Simulation summary

At the r²SCAN+rVV10 level, a free-standing (101) film of 4 cation layers cut from polar orthorhombic (Pca21) Hf0.5Zr0.5O2 (polar axis c, Hf and Zr in alternate planes, with 3 H2O taken up on each face and 1 × (H⁺ taken off on the positive face and H⁺ added on the negative face) per 37 Å² cell) (remark: not checked against measurements) shows a polar displacement at the film center normalized to the bulk value (along the bulk polar direction) of 107 %, a magnitude of the in-plane relative cation–anion displacement in the middle of the slab of 0.219 angstrom and a mid-film polar displacement δz (cations relative to anions, z toward the positive face) of 0.221 angstrom.